- NiSr2SbO6 [I4/m]: r2SCAN+U size of the Ni NMR quadrupolar coupling CQ 5.87 MHz, highest NQR transition frequency for Ni 2.93 MHz, Vzz at the Sb nucleus -8.90 ×10²¹ V/m², Sb-site field-gradient asymmetry parameter 0.00, size of the Sb NMR quadrupolar coupling CQ 117 MHz, highest NQR transition frequency for Sb 35.1 MHz
- Sn2Ni2HfSc [P3m1]: DFT-r2SCAN size of the Hf NMR quadrupolar coupling CQ 18.5 MHz, highest NQR transition frequency for Hf 3.97 MHz
- CrInTe3 [P2_1/m]: r2SCAN+rVV10 size of the Cr NMR quadrupolar coupling CQ 1.73 MHz, highest NQR transition frequency for Cr 0.870 MHz
- InSbO4 [Cmmm]: DFT-r2SCAN size of the Sb NMR quadrupolar coupling CQ 170 MHz, highest NQR transition frequency for Sb 45.4 MHz
- Ba4InTe5 [I4]: r2SCAN+rVV10 size of the In NMR quadrupolar coupling CQ 100 MHz, highest NQR transition frequency for In 16.7 MHz
- MnPdTe2 [R3m]: r2SCAN+rVV10 size of the Pd NMR quadrupolar coupling CQ 3.30 MHz, highest NQR transition frequency for Pd 0.990 MHz
- C4H4Al2Br6N2 [P2_1/c]: r2SCAN+rVV10 size of the N NMR quadrupolar coupling CQ 3.10 MHz, highest NQR transition frequency for N 2.58 MHz
- CoNiMg30O32 [P4/mmm]: r2SCAN+U size of the Co NMR quadrupolar coupling CQ 108 MHz, highest NQR transition frequency for Co 23.2 MHz